Compound; System; Method; Remark; ¹⁷O QCC (C_Q) [MHz]
a-InGaZnO4 model prepared by cooling at 3 K/ps; "O atom (bonded to 1 In, 1 Ga and 1 Zn; 3.38 Å from the defect) at an O vacancy holding two H (charge 0; as two H on metals; the missing O was bonded to 2 In and 1 Ga; nearest metals Ga at 1.9 Å, In at 2.0 Å, In at 2.5 Å, Zn at 3.1 Å and Ga at 3.4 Å)"; LAK on r2SCAN geometries; "such values missed their lab check; a learned potential made the glass"; 5.25